DFT results

DFT (r2SCAN) run on Ni5AgGa4 [P4/mmm, #123] finished: number of electrons in occupied 4p states per Ga atom = 2.4, Ga 4p-band center vs. EF (occupied states) = -4.71 eV
DFT (r2SCAN) run on Y8C3NS4 [R-3m] finished: number of electrons in occupied 3p states per S atom = 4.7, S 3p-band center vs. EF (occupied states) = -4.57 eV
DFT (r2SCAN) run on Ti6CuAl3 [P2_1/m, #11] finished: number of electrons in occupied 3d states per Ti atom = 3.0, Ti 3d-band center vs. EF (occupied states) = -1.31 eV, number of electrons in occupied 3d states per Cu atom = 9.6, Cu 3d-band center vs. EF (occupied states) = -3.26 eV, number of electrons in occupied 3p states per Al atom = 2.5, Al 3p-band center vs. EF (occupied states) = -2.70 eV
DFT (r2SCAN) run on CuPdOSe [P4/nmm, #129] finished: number of electrons in occupied 3d states per Cu atom = 9.7, Cu 3d-band center vs. EF (occupied states) = -2.03 eV, number of electrons in occupied 4d states per Pd atom = 9.3, Pd 4d-band center vs. EF (occupied states) = -3.13 eV, number of electrons in occupied 2p states per O atom = 4.8, O 2p-band center vs. EF (occupied states) = -4.14 eV
r2SCAN+U run on Sr(VO)2(PO4)2·4H2O [Cc, #9] finished: number of electrons in occupied 3d states per V atom = 3.0, V 3d-band center vs. VBM (occupied states) = -3.45 eV, number of electrons in occupied 1s states per H atom = 0.4, H 1s-band center vs. VBM (occupied states) = -8.56 eV, number of electrons in occupied 3p states per P atom = 1.0, P 3p-band center vs. VBM (occupied states) = -6.56 eV
DFT (r2SCAN) run on Sc4NiRu2In [R-3m, #166] finished: number of electrons in occupied 5s states per In atom = 1.2, In 5s-band center vs. EF (occupied states) = -6.41 eV, number of electrons in occupied 5p states per In atom = 2.6, In 5p-band center vs. EF (occupied states) = -2.49 eV
DFT (r2SCAN) run on V5Co [Cmmm] finished: number of electrons in occupied 3d states per V atom = 4.0, V 3d-band center vs. EF (occupied states) = -1.56 eV, number of electrons in occupied 3d states per Co atom = 7.8, Co 3d-band center vs. EF (occupied states) = -2.56 eV
DFT (r2SCAN) run on NaAc(CN2)2 [I422] finished: number of electrons in occupied 6d states per Ac atom = 1.2, Ac 6d-band center vs. VBM (occupied states) = -3.48 eV, number of electrons in occupied 5f states per Ac atom = 0.4, Ac 5f-band center vs. VBM (occupied states) = -2.93 eV, number of electrons in occupied 2p states per C atom = 1.9, C 2p-band center vs. VBM (occupied states) = -4.62 eV
DFT (r2SCAN) run on La2Pd3AuSb4 [P-4m2, #115] finished: number of electrons in occupied 5d states per Au atom = 9.6, Au 5d-band center vs. EF (occupied states) = -5.32 eV, number of electrons in occupied 5s states per Sb atom = 1.6, Sb 5s-band center vs. EF (occupied states) = -9.97 eV, number of electrons in occupied 5p states per Sb atom = 3.5, Sb 5p-band center vs. EF (occupied states) = -3.70 eV
DFT (r2SCAN) run on ZrIrGe2 [Immm, #71] finished: number of electrons in occupied 4d states per Zr atom = 3.0, Zr 4d-band center vs. EF (occupied states) = -2.65 eV, number of electrons in occupied 5d states per Ir atom = 8.1, Ir 5d-band center vs. EF (occupied states) = -3.67 eV, number of electrons in occupied 4s states per Ge atom = 1.4, Ge 4s-band center vs. EF (occupied states) = -9.62 eV
r2SCAN+rVV10 run on C22H30N4O6 [P-1, #2] finished: number of electrons in occupied 2p states per N atom = 3.1, N 2p-band center vs. VBM (occupied states) = -5.19 eV
DFT (r2SCAN) run on LaCuGa2Si [Imm2, #44] finished: number of electrons in occupied 5d states per La atom = 2.2, La 5d-band center vs. EF (occupied states) = -2.98 eV, number of electrons in occupied 4f states per La atom = 0.2, La 4f-band center vs. EF (occupied states) = -1.83 eV, number of electrons in occupied 3d states per Cu atom = 9.7, Cu 3d-band center vs. EF (occupied states) = -3.62 eV
DFT (r2SCAN) run on Pd2AgGa8 [C2/m] finished: number of electrons in occupied 4p states per Ga atom = 1.9, Ga 4p-band center vs. EF (occupied states) = -4.02 eV
DFT (r2SCAN) run on La6Mg23As [Fm-3m, #225] finished: number of electrons in occupied 5d states per La atom = 2.8, La 5d-band center vs. EF (occupied states) = -1.34 eV, number of electrons in occupied 4f states per La atom = 0.1, La 4f-band center vs. EF (occupied states) = -1.07 eV, number of electrons in occupied 4s states per As atom = 1.5, As 4s-band center vs. EF (occupied states) = -10.39 eV
r2SCAN+rVV10 run on RbCaSnCl5 [C2/c, #15] finished: number of electrons in occupied 4p states per Rb atom = 6.0, Rb 4p-band center vs. VBM (occupied states) = -9.53 eV, number of electrons in occupied 5s states per Sn atom = 1.9, Sn 5s-band center vs. VBM (occupied states) = -4.40 eV, number of electrons in occupied 5p states per Sn atom = 1.4, number of electrons in occupied 3p states per Cl atom = 5.6
r2SCAN+rVV10 run on AuAsSe [P21/c] finished: number of electrons in occupied 5d states per Au atom = 9.4, Au 5d-band center vs. VBM (occupied states) = -4.51 eV, number of electrons in occupied 4s states per As atom = 1.8, As 4s-band center vs. VBM (occupied states) = -10.37 eV, number of electrons in occupied 4p states per As atom = 3.3, As 4p-band center vs. VBM (occupied states) = -3.17 eV
r2SCAN+rVV10 run on Y2RhTe [R3m, #160] finished: number of electrons in occupied 5p states per Te atom = 4.6, Te 5p-band center vs. EF (occupied states) = -3.33 eV
DFT (r2SCAN) run on Hf2AuAl [P4/mmm, #123] finished: number of electrons in occupied 5d states per Hf atom = 3.2, Hf 5d-band center vs. EF (occupied states) = -2.21 eV, number of electrons in occupied 5d states per Au atom = 9.5, Au 5d-band center vs. EF (occupied states) = -5.35 eV, number of electrons in occupied 3p states per Al atom = 2.3, Al 3p-band center vs. EF (occupied states) = -3.07 eV
r2SCAN+rVV10 run on C14H16MgN2O12 [P-1, #2] finished: number of electrons in occupied 2p states per N atom = 1.9, N 2p-band center vs. VBM (occupied states) = -7.76 eV, number of electrons in occupied 1s states per H atom = 0.5, H 1s-band center vs. VBM (occupied states) = -5.76 eV, number of electrons in occupied 2p states per C atom = 2.7, C 2p-band center vs. VBM (occupied states) = -4.33 eV
DFT (r2SCAN) run on Ti6MnCo5 [Immm, #71] finished: number of electrons in occupied 3d states per Ti atom = 2.9, Ti 3d-band center vs. EF (occupied states) = -2.28 eV, number of electrons in occupied 3d states per Mn atom = 6.1, Mn 3d-band center vs. EF (occupied states) = -1.54 eV, number of electrons in occupied 3d states per Co atom = 7.8, Co 3d-band center vs. EF (occupied states) = -2.57 eV
DFT (r2SCAN) run on Pt2NiSn [I4/mmm] finished: number of electrons in occupied 5d states per Pt atom = 9.1, Pt 5d-band center vs. EF (occupied states) = -3.76 eV, number of electrons in occupied 3d states per Ni atom = 8.9, Ni 3d-band center vs. EF (occupied states) = -1.22 eV, number of electrons in occupied 5s states per Sn atom = 1.4, Sn 5s-band center vs. EF (occupied states) = -8.94 eV
r2SCAN+rVV10 run on C16H32CoN2O16P4 [P-1, #2] finished: number of electrons in occupied 2p states per C atom = 2.9, C 2p-band center vs. VBM (occupied states) = -5.24 eV, number of electrons in occupied 3p states per P atom = 1.1, P 3p-band center vs. VBM (occupied states) = -7.32 eV, number of electrons in occupied 2p states per O atom = 4.9, O 2p-band center vs. VBM (occupied states) = -5.14 eV
DFT (r2SCAN) run on TbAg2O4 [C2/c, #15] finished: number of electrons in occupied 4d states per Ag atom = 9.2, Ag 4d-band center vs. VBM (occupied states) = -4.50 eV, number of electrons in occupied 5d states per Tb atom = 1.1, Tb 5d-band center vs. VBM (occupied states) = -3.74 eV, number of electrons in occupied 2p states per O atom = 4.9, O 2p-band center vs. VBM (occupied states) = -3.22 eV
DFT (r2SCAN) run on Sc3AlO6 [R-3, #148] finished: number of electrons in occupied 3d states per Sc atom = 1.2, Sc 3d-band center vs. VBM (occupied states) = -2.25 eV, number of electrons in occupied 3p states per Al atom = 0.6, Al 3p-band center vs. VBM (occupied states) = -3.37 eV, number of electrons in occupied 2p states per O atom = 5.0, O 2p-band center vs. VBM (occupied states) = -1.85 eV
DFT (r2SCAN) run on RhPt2Cu8 [C2/m, #12] finished: number of electrons in occupied 4d states per Rh atom = 8.7, Rh 4d-band center vs. EF (occupied states) = -2.09 eV, number of electrons in occupied 5d states per Pt atom = 9.2, Pt 5d-band center vs. EF (occupied states) = -3.26 eV, number of electrons in occupied 3d states per Cu atom = 9.8, Cu 3d-band center vs. EF (occupied states) = -2.68 eV
DFT (r2SCAN) run on V3GaN [Cmcm] finished: number of electrons in occupied 3d states per V atom = 3.8, V 3d-band center vs. EF (occupied states) = -2.14 eV, number of electrons in occupied 4s states per Ga atom = 1.2, Ga 4s-band center vs. EF (occupied states) = -7.35 eV, number of electrons in occupied 4p states per Ga atom = 2.6, Ga 4p-band center vs. EF (occupied states) = -3.07 eV
DFT (r2SCAN) run on Ba2In2O5 [I-42m, #121] finished: number of electrons in occupied 2p states per O atom = 5.1, O 2p-band center vs. VBM (occupied states) = -1.38 eV
DFT (r2SCAN) run on Ca3Ag [Cmcm] finished: number of electrons in occupied 4d states per Ag atom = 9.9, Ag 4d-band center vs. EF (occupied states) = -5.09 eV
DFT (r2SCAN) run on ThReB4 [Cmmm, #65] finished: number of electrons in occupied 2p states per B atom = 2.4, B 2p-band center vs. EF (occupied states) = -4.69 eV
DFT (r2SCAN) run on Ca3BCNBr2 [Pnma, #62] finished: number of electrons in occupied 4p states per Br atom = 5.7, Br 4p-band center vs. VBM (occupied states) = -3.92 eV
DFT (r2SCAN) run on Y3Cu [Immm] finished: number of electrons in occupied 4d states per Y atom = 2.1, Y 4d-band center vs. EF (occupied states) = -1.16 eV, number of electrons in occupied 3d states per Cu atom = 9.7, Cu 3d-band center vs. EF (occupied states) = -3.12 eV
r2SCAN+U run on Li3Mn4PaO12 [Im-3, #204] finished: number of electrons in occupied 3d states per Mn atom = 4.8, Mn 3d-band center vs. VBM (occupied states) = -3.92 eV, number of electrons in occupied 6d states per Pa atom = 1.5, Pa 6d-band center vs. VBM (occupied states) = -3.64 eV, number of electrons in occupied 5f states per Pa atom = 1.4, Pa 5f-band center vs. VBM (occupied states) = -2.22 eV